amorphous In-Ga-Zn-O (In:Ga:Zn = 1:2:1), O atom (neighbours Ga at 1.88 Å (which has 4 O), Zn at 2.00 Å (4 O), Zn at 2.06 Å (4 O), In at 2.37 Å (7 O)), sample 5, generated by quenching, no defect introduced, smeared by 1 eV, energy axis anchored to the peak position measured for ZnO; LAK with a full core hole on r2SCAN geometries (remark: not checked against measurements; a learned potential made the glass); maximum cross-section σ_max of the 1st of 3 O K-edge absorption peaks 1.08 Mb; absolute height of the 2nd of 3 peaks in the oxygen K-edge absorption spectrum 1.13 Mb; oxygen K-edge X-ray absorption cross section at peak 3 of 3 0.40 Mb
gaseous SiCl2(NCO), name: dichloro(isocyanato)silicon; binary-encounter-Bethe (BEB) theory on G0W0 levels//ωB97X-D3(BJ) (remark: not checked against measurements); total electron impact ionisation cross-section at 10 eV 0.0631 Å²; total electron impact ionisation cross-section at 12 eV 0.264 Å²; total electron impact ionisation cross-section at 15 eV 1.59 Å²; total electron impact ionisation cross-section at 20 eV 4.64 Å²; total electron impact ionisation cross-section at 30 eV 9.13 Å²; total electron impact ionisation cross-section at 50 eV 13.0 Å²
monoclinic Ga2O3, Fe_Ga-Zr_Ga pair, charge +1, spin 5/2, on the Ga site with 6 O at a mean 2.00 Å and the Ga site with 6 O at a mean 2.00 Å, about C1 symmetry, nucleus: O with 3 Ga at 1.87 to 2.10 Å and 1 Fe at 2.05 Å, 2.05 Å from the atom with the most spin; hybrid DFT (HSE06); Fermi contact hyperfine coupling a_iso of ¹⁷O -9.96 MHz; A_dip(¹⁷O) (A∥ = A_iso + 2A_dip) -2.94 MHz; oxygen-17 quadrupole coupling constant (QCC) -2.58 MHz; asymmetry of the EFG tensor 0.34; Voronoi spin population of the atom 0.089 electrons; s-projected spin magnetization within the atom's PAW sphere 0.006 electrons
amorphous In-Zn mixed oxide with a molar In-to-Zn ratio of 2:1, O atom (bonded to 2 In and 2 Zn; 3.71 Å from the defect) at an O vacancy with one H 3.3 Å away (charge -1; as H on metal; the missing O was bonded to 3 In and 1 Zn; the metals nearest to the vacant site are In at 1.8 Å, In at 1.9 Å, In at 2.0 Å, In at 3.4 Å and In at 3.5 Å); DFT (r2SCAN) (remark: such values missed their lab check; a learned potential made the glass; metals trap two of the electrons, and in HSE06 such forms are almost never as stable as charge +1); oxygen-17 quadrupolar coupling C_Q 3.39 MHz; asymmetry ηQ of the quadrupole coupling tensor 0.20
ordered Ga0.25Al0.75P (space group P-43m), H_P, ordered alloy, under the most favorable growth conditions for the defect, Δμ_H = -0.71 eV and Δμ_P = -1.05 eV relative to the elemental phases; r2SCAN with HSE06 band edges (remark: not checked against measurements); formation energy at the VBM for charge state +2 1.32 eV; formation energy at the VBM for charge state +1 2.48 eV; formation energy at the VBM for charge state 0 3.41 eV; formation energy at the VBM for charge state -1 5.54 eV; formation energy at the VBM for charge state -2 7.82 eV; formation energy with the Fermi level at midgap 3.41 eV
bare monoclinic HfO2(-111), reaction TiCl4 → TiCl3* + Cl* (dissociative adsorption), 1.31 nm² cell; r2SCAN+rVV10; ΔZPE (adsorbed reactants → transition state) 0.01 eV; zero-point vibrational energy (ZPVE) correction to the transition state energy with respect to the isolated reactants 0.03 eV; zero-point energy correction to the adsorption energy before reaction 0.03 eV; ZPVE correction to the reaction energy from separated reactants to the product 0.04 eV
amorphous HfF4, ligand transfer F* + SiBr4 → Br* + SiFBr3, which hands Br to a top Hf atom (originally bonded to 6 F), 1.39 nm² cell; transition-state theory on HSE06-D3(BJ)//r2SCAN+rVV10 (remark: r2SCAN+rVV10 missed its lab check on barriers; one site of one small amorphous model); log10 of the rate in s⁻¹ at which a free site reacts over the barrier with the gas at 1 Torr, 150 °C -2.4; log10 of the rate in s⁻¹ at which a free site reacts over the barrier with the gas at 1 Torr, 250 °C -2.0; log10 of the rate in s⁻¹ at which a free site reacts over the barrier with the gas at 1 Torr, 350 °C -1.8; log10 of the kinetic constant in s⁻¹ for the adsorbed molecule passing over the barrier at 150 °C 3.2; log10 of the kinetic constant in s⁻¹ for the adsorbed molecule passing over the barrier at 250 °C 4.8; log10 of the kinetic constant in s⁻¹ for the adsorbed molecule passing over the barrier at 350 °C 6.0
Ru substituting for Sc at the coincidence interface of Al3Sc(111) with N-terminated wurtzite AlN(000-1), interfacial solute density of one atom per 1.16 nm², 4:13 surface cells in coincidence at 13.9°, AlN side strained by 3.2% and 3.2%; DFT (PBEsol) (remark: the same calculation in r2SCAN missed its lab check; an idealized interface, with no sites tried inside the AlN; the fracture surfaces are metastable; the conductor would break within itself first; includes a transfer of charge that parted faces wouldn't have); Rice-Wang strengthening energy per solute atom (positive = strengthening, negative = embrittling), solute remaining on the AlN surface 1.50 eV